DFT results

Ce-Pd-In compound CePd2In (Fm-3m, #225)
functional: AM05
net moment: 0.11 μB per atom

Ga2PN (Pmc21, #26)
functional: DD-r2SCANH
computed band gap: 1.19 eV

Cd3Zn2Se4Te (Imm2)
functional: LDA
volume: 25.9 Å³ per atom

Ag-Pd-Sn compound AgPdSn (F-43m, #216)
functional: PBEsol
density of states within about 0.2 eV of the Fermi level: 0.427 states/eV per atom
mean Fermi velocity: 10.33 10⁵ m/s
shear modulus (Hill average): 8.75 GPa
Young's modulus (Hill average): 25.56 GPa
elastic constant C11: 118.3 GPa
elastic constant C12: 100.6 GPa

SiCl4 (I-43m, #217), at 1.5 GPa
functional: HSE06+D3
computed band gap: 7.20 eV

Pd-Cu-In compound Pd4CuIn5 (P3m1, #156), +2% biaxial strain in the (0001) plane
functional: LAK
density of states within about 0.2 eV of the Fermi level: 0.393 states/eV per atom

Ta-Ru-Cu compound Ta3Ru4Cu (Pmmm, #47), +1% uniaxial strain along [001]
functional: PBEsol
density of states within about 0.2 eV of the Fermi level: 0.359 states/eV per atom
energy relative to the unstrained cell: 0.964 meV/atom
uniaxial stress, positive in tension: 2.257 GPa

Sc-Co-Cu compound Sc3CoCu2 (P4/mmm, #123), on the lattice of Sc3CoAu2
functional: PBEsol
mean distance to the nearest neighbour: 2.807 Å
mean distance from the Cu site to its 14 nearest neighbours: 3.047 Å

GeBr4 (I-42m, #121), at 4.5 GPa
functional: HSE06+D3
mean electron mass: 0.71 electron masses

Ti-Zn-Ga compound Ti6ZnGa (Pm-3, #200), +3% biaxial strain in the (001) plane
functional: PET-OMat-S (machine-learned potential)
volume: 17.0 Å³ per atom

lanthanum potassium sulfide La5KS8 (I-4, #82)
functional: SevenNet-l3i5 (machine-learned potential)
lowest optical phonon at the zone centre (negative if imaginary): 65.95 cm⁻¹

AsOF (P21, #4), started as P1
functional: vdW-DF3-opt2
energy relative to the P21 structure: 0.00 meV/atom

WMo2Te6 (P-6m2)
functional: HSE06
computed band gap: 1.27 eV

thortveitite-type Sc2Ge2O7
functional: r2SCAN
lattice constant a: 6.573 Å
lattice constant b: 8.730 Å
lattice constant c: 4.932 Å
density: 4.175 g/cm³
mean distance to the nearest neighbour: 1.809 Å
β of the conventional cell: 102.6 °

Mn-Pd-Pt compound Mn4Pd4Pt5 (I4/m, #87)
functional: vdW-DF-cx+SOC
density of states within about 0.4 eV of the Fermi level: 0.900 states/eV per atom
largest spin moment on one atom: 3.638 μB
largest orbital moment on one atom, in size: 0.037 μB

iron silicide Fe5Si7 (I4mm, #107)
functional: PBEsol
density of states within about 0.4 eV of the Fermi level: 0.817 states/eV per atom
spin polarisation near the Fermi level: -17.19 %
largest spin moment on one atom: 0.404 μB

vanadium molybdenum boride VMoB2 (Amm2, #38)
functional: r2SCAN+rVV10
remark: doubtful: it includes the strain energy of another functional's geometry
energy of formation: -0.74 eV per atom

aluminum arsenide AlAs, -1% biaxial strain in the (001) plane
functional: AM05
energy relative to the unstrained cell: 1.623 meV/atom
mean in-plane stress, positive in tension: -1.119 GPa

manganese vanadium boride MnVB6 (Cm, #8)
functional: PBEsol
energy of formation: -0.41 eV per atom

Zn3Be2Se3Te2 (R3m, #160), at 1 GPa
functional: MACE-MPA-0 (machine-learned potential)
volume: 23.0 Å³ per atom

NbAl2 (P6422)
functional: r2SCAN+SOC
volume: 16.8 Å³ per atom

Nb8Al (C2/m)
functional: SevenNet-0 (machine-learned potential)
lowest optical phonon at the zone centre (negative if imaginary): 59.75 cm⁻¹

cobalt hafnium silicide Co2HfSi2 (I4/mmm, #139)
functional: HSE06
remark: doubtful: it includes the strain energy of another functional's geometry
energy of formation: -0.63 eV per atom

magnesium tantalum oxide Mg2Ta2O7 (C2/m, #12), -1% uniaxial strain along [100]
functional: r2SCAN
mean electron mass: 1.81 electron masses